First-principles data

crystal; case; theory; remark; result
CH₂OH* dissociation to CHOH* and H* on Mo/Si-terminated t-MoSi₂(110); -; r2SCAN+rVV10//rev-vdW-DF2; the same calculation in rev-vdW-DF2 missed its lab check; activation barrier from the adsorbed reactant 0.80 eV
Ni(PF₃)₃* dissociation to Ni(PF₃)₂* + PF₃* on NiAl(100)-Al; -; optB88-vdW//rev-vdW-DF2; "the same calculation in rev-vdW-DF2 missed its lab check; only an estimate, as no saddle converged"; activation barrier from the adsorbed reactant 0.64 eV
reaction Ru(chd)(CO)3* → Ru(chd)(CO)2* + CO* on Al/Ru-terminated RuAl(110); chd: 1,3-cyclohexadiene; RPBE//rev-vdW-DF2; the barrier may be too low, as DFT didn't follow the whole path; "activation barrier from the adsorbed reactant 0.15 eV; energy of the transition state relative to the gas-phase reactant -1.19 eV"
reaction MoCp(CO)2(NO)* → MoCp(CO)2* + NO* on Mo(321) precovered with 10.8 H per nm²; 1.67 nm² of surface per periodic cell; rev-vdW-DF2; "this method missed its lab check on clean surfaces' barriers; an adsorbed state may be short-lived; a lower path, on which other bonds change too, may exist"; activation barrier from the adsorbed reactant 0.85 eV
the reaction cyclo[CH(SiI3)CHCHCHCH]* → cyclo[CH(SiI2)CHCHCHCH]* + I* on Si/Ti-terminated C54-TiSi2(131) (axes a < b < c); -; RPBE//rev-vdW-DF2; "close to its periodic image, so may depend on the cell's size; it probably has a faster way to split"; "activation barrier from the adsorbed reactant 0.18 eV; energy of the transition state relative to the gas-phase reactant -0.31 eV"
surface reaction CCHCHCC* → CHCHC* + C2* over Al-terminated D0_23-ZrAl₃(110); -; rev-vdW-DF2; this method missed its lab check; activation barrier from the adsorbed reactant 1.45 eV
cyclo[CH(SiI₃)CHCHCHCH]* → (Cp)* + SiI₃* on the Ni/Si-terminated NiSi(010) surface (axes b < a < c); -; rev-vdW-DF2; this method missed its lab check; "activation barrier from the adsorbed reactant 0.98 eV; energy of the transition state relative to the gas-phase reactant -1.57 eV"
elementary step WO₂Cl₂* → WO₂Cl* + Cl* on the Si termination of tetragonal WSi₂(112) at 7.2 nm⁻² H precoverage; 1.24 nm² of surface per periodic cell; rev-vdW-DF2; "this method missed its lab check on clean surfaces' barriers; the layer rearranges into a higher form than its reference, and a lower one may exist; the saddle has no imaginary mode on a rigid slab"; activation barrier from the adsorbed reactant 0.76 eV
the reaction SiCl* → Cl* + Si* on Ru/Si-terminated CsCl-type RuSi(110) precovered with 6.2 P per nm²; 0.97 nm² cell; optB88-vdW//rev-vdW-DF2; "the same calculation in rev-vdW-DF2 missed its lab check on clean surfaces' barriers; the barrier may be too high, as the path starts above the reactants' lowest state; the surface itself rearranges"; "activation barrier from the adsorbed reactant 0.58 eV; energy of the transition state less that on the clean surface, both relative to the gas 0.19 eV"
the reaction Si2H6* → 2 SiH3* on Si-terminated NbSi2(10-12) precovered with 6.5 Br per nm²; 1.53 nm² cell; r2SCAN+rVV10//rev-vdW-DF2; "the same calculation in rev-vdW-DF2 missed its lab check on clean surfaces' barriers; the surface itself rearranges; an adsorbed state may be short-lived; the layer rearranges into a higher form than its reference, and a lower one may exist; only an estimate, as no saddle converged"; activation barrier from the adsorbed reactant 1.80 eV
CHCCCHO* dissociation to CHCCCH* + O* at the (100) surface of iridium; -; optB88-vdW//rev-vdW-DF2; the same calculation in rev-vdW-DF2 missed its lab check; activation barrier from the adsorbed reactant 1.07 eV
dissociation of adsorbed SiF₂CH₃ into adsorbed SiFCH₃ and F on the Co/Si-terminated CoSi₂(110) surface; -; rev-vdW-DF2; this method missed its lab check; activation barrier from the adsorbed reactant 0.43 eV
NiCl* + * → Ni* + Cl* on Al-terminated Ni₂Al₃(10-11), with * a surface site; -; r2SCAN+rVV10//rev-vdW-DF2; the same calculation in rev-vdW-DF2 missed its lab check; activation barrier from the adsorbed reactant 0.45 eV
decomposition of cyclo[C(CH₃)CH(SiI₂)CHCHCH]* to (MeCp)* + SiI₂* over Sc/Si-terminated ScSi(010) (axis convention c < a < b); -; rev-vdW-DF2; "this method missed its lab check; a reactant or product has no intact minimum"; activation barrier from the adsorbed reactant 0.42 eV
dissociation of adsorbed Hf(NH₂)Br₂ into adsorbed Hf(NH₂)Br and Br on the Hf/N-terminated HfN(100) surface; -; optB88-vdW//rev-vdW-DF2; the same calculation in rev-vdW-DF2 missed its lab check; activation barrier from the adsorbed reactant 0.16 eV
the reaction CH3OH* → CH2OH* + H* on Ru(0001) precovered with 0.6 cymene per nm²; 1.59 nm² cell, cymene: p-cymene; RPBE//rev-vdW-DF2; -; "activation barrier from the adsorbed reactant 0.87 eV; reverse activation barrier from the separately adsorbed products 0.77 eV"
cleavage of SiH₂Cl₂* into SiHCl₂* and H* on the (100) face of Co/Si-terminated CoSi predosed with 0.6 iPr-dad per square nanometre; 1.56 nm² cell, iPr-dad: 1,4-diisopropyl-1,4-diazabutadiene; RPBE//rev-vdW-DF2; an adsorbed state may be short-lived; activation barrier from the adsorbed reactant 0.39 eV
reaction Rh(CH2CHCHCH2)(Cp)* → Rh(Cp)* + CH2CHCHCH2* on Rh(111) precovered with 7.6 CO per nm²; 1.57 nm² of surface per periodic cell; rev-vdW-DF2; "this method missed its lab check on clean surfaces' barriers; an adsorbate's ring lies on the surface, and has nearly left its metal; a lower path may have been missed; DFT didn't follow the whole path"; activation barrier from the adsorbed reactant 1.13 eV
reaction W((CH3)3CN)2(N(CH3)2)2* → W((CH3)3CN)(N(CH3)2)2* + (CH3)3CN* on W(110); -; RPBE//rev-vdW-DF2; -; "activation barrier from the adsorbed reactant 0.28 eV; energy of the transition state relative to the gas-phase reactant -0.33 eV"
dissociation of one CH₃CH(CH₂)CH₃ ligand from adsorbed Al(CH₃CH(CH₂)CH₃)3, giving Al(CH₃CH(CH₂)CH₃)2* and CH₃CH(CH₂)CH₃*, on Al/Sc-terminated Al₃Sc(111) at a Cl precoverage of 6.9 nm⁻²; 2.03 nm² of surface per periodic cell; r2SCAN+rVV10//rev-vdW-DF2; "the same calculation in rev-vdW-DF2 missed its lab check on clean surfaces' barriers; the layer rearranges into a higher form than its reference, and a lower one may exist"; activation barrier from the adsorbed reactant 0.90 eV
reaction CCC* → C2* + C* on Al/Cu-terminated η2-CuAl(001) (axes b < c < a); -; rev-vdW-DF2; this method missed its lab check; activation barrier from the adsorbed reactant 1.07 eV
dissociation of adsorbed TiCl₃ into adsorbed TiCl₂ and Cl on the Si/Ti-terminated Ti₅Si₃(0001) surface; -; RPBE//rev-vdW-DF2; the program warned about an electronic state; activation barrier from the adsorbed reactant 0.43 eV
elementary step CoCl₂* → CoCl* + Cl* on CoAl(110) (Al/Co termination, Co precoverage 17.6 nm⁻²); 0.91 nm² of surface per periodic cell; rev-vdW-DF2; "this method missed its lab check on clean surfaces' barriers; it may split as it lands; the barrier may be too high, as the path starts above the reactants' lowest state"; activation barrier from the adsorbed reactant 0.33 eV
the reaction Al(CH3CH(CH2)CH3)(dmap)* → Al(CH3CH(CH2)CH3)* + dmap* on Al/Cu-terminated θ-CuAl2(101); dmap: 1-dimethylamino-2-propoxide; r2SCAN+rVV10//rev-vdW-DF2; the same calculation in rev-vdW-DF2 missed its lab check; activation barrier from the adsorbed reactant 1.46 eV